Computed values

r²SCAN run on boron carbide (Cm), O_{C}, lattice site of multiplicity 2 and Wyckoff letter a, bonded to 4 B, bond lengths averaging 1.56 Å finished: distance from the O atom to its nearest neighbour, B (charge +2) = 1.52 Å, displacement of the O atom from the lattice site (charge +2) = 0.26 Å
DD-RSH-CAM run on cubic boron phosphide, O_{i} finished: distance from the O atom to its nearest neighbour, B (charge 0) = 1.38 Å
r2SCAN+rVV10 run on h-boron nitride, O_{i} finished: distance from the O atom to its nearest neighbour, B (charge -2) = 1.57 Å